compound  system  theory  remark  harmonic wavenumber [cm-1]
hydroxylated (101) face of α-cristobalite SiO2 with 4.9 OH nm⁻² present as single silanols  band of the skeletal bend at W bonded to five F and O (mixed with the torsion of OH bonded to Si; one mode per cell) at the reacting site after the step O-SiMe3* + WF6 → O-WF5* + SiMe3F (earlier: SiMe3(NMe2) binds at O-H and loses NMe2 as HNMe2), 1.6 nm² cell  r²SCAN+rVV10  such values missed their lab check in r2SCAN+rVV10; the product may have lower forms; less sure, as it couples to atoms that were held  307